Formula  Space group  Case  Functional  Remark  Result
TiAgTe2  No. 8  -  MACE-MPA-0 (machine-learned potential)  -  V/N 27 A^3/atom
CuHf6TeSe  No. 174  -  DFT-r2SCAN  -  ρ_calc 12.52 g cm⁻³; average nearest-neighbor distance 2.739 Å; unit-cell parameter a 7.450 Å; unit-cell edge length c 3.701 Å; mean first-shell distance at the Hf site 3.069 Å
OsSe2Br12  No. 12  -  DFT-r2SCAN  doubtful: it includes the strain energy of another functional's geometry  E_form -0.3 eV/atom
HfPtCuIn  F-43m  -  DFT (LDA)  -  V/N 16 A^3/atom
Ga2Ag3Sr  No. 191  -  DFT-PBEsol  without LO-TO splitting  top zone-centre optical mode 191 cm⁻¹
Ge5Si3C6  Cm  -  DFT-r2SCAN  -  E_form 0.4 eV/atom
PbFeTi  No. 194  -  DFT-PBEsol  not the ground state  ρ_calc 10.66 g cm⁻³; average nearest-neighbor distance 2.652 Å; unit-cell parameter a 4.498 Å; unit-cell edge length c 5.527 Å; mean distance between the lead site and the 11 closest atoms 2.815 Å
GaGdO3  No. 221  -  DFT-PBEsol  -  ρ_calc 8.272 g cm⁻³; average nearest-neighbor distance 2.061 Å; unit-cell parameter a 3.807 Å; mean distance between the gadolinium site and the 12 closest atoms 2.692 Å
Ni3Ti  No. 166  -  revTPSS  doubtful: it includes the strain energy of another functional's geometry  relative energy vs. the I4/mmm polymorph -60.85 meV/atom
Mn6S4SeTe  No. 8  +1.5% [001] uniaxial strain  DFT-PBEsol  not the ground state  V/N 22 A^3/atom
Au3AgNi2Cr2  No. 69  -  DFT-r2SCAN  -  incompressibility 145 GPa
Sn6Au3Pd  No. 156  -  DFT-r2SCAN  -  unit-cell parameter a 4.551 Å; unit-cell edge length c 13.19 Å; ρ_calc 9.896 g cm⁻³; average nearest-neighbor distance 2.805 Å; shortest Pd–neighbor distance in the first coordination shell 2.719 Å; maximum distance from Pd to its first-shell neighbors 2.913 Å
Au2Ba4SbP  No. 10  with the lattice vectors of Ba4Au2AsP  DFT-r2SCAN  -  calculated smallest direct gap 0.389 eV
La3Cu3Sb4  I-43d  -0.75% biaxial strain in the (110) plane  DFT-PBEsol  -  V/N 23 A^3/atom
CuNa2F4  No. 14  -  DFT-HSE06  -  largest on-site spin moment 0.812 μ_B
AgPt6Sc  No. 123  -  DFT-PBEsol  -  V/N 15 A^3/atom
CrLi2RbO4  No. 121  ferromagnetic (101) planes stacked antiferromagnetically  DFT-HSE06  -  largest on-site spin moment 0.976 μ_B
C6H10Cl4N4Pt  No. 2  -  RS-DDH  -  calculated band gap 5.4 eV
Co6VGe  No. 123  -  TASK  doubtful  calculated band gap 0.0 eV
chalcopyrite AlAgTe2  -  -  DFT-PBEsol  -  orientationally averaged effective hole mass (harmonic average) 0.232 mₑ
GeSb2S4  I-4m2  on the lattice of GeSb2Se4  DFT-r2SCAN  -  average nearest-neighbor distance 2.767 Å; mean first-shell distance at the S site 2.829 Å
CaK2I4  No. 139  -  MS-B86bl  -  calculated band gap 4.2 eV
Co4V3Si  No. 47  -  DFT-PBEsol  -  magnetization M 0.8 μB/atom
TlPdF3  Pm-3m  -  DFT-r2SCAN  -  E_form -1.6 eV/atom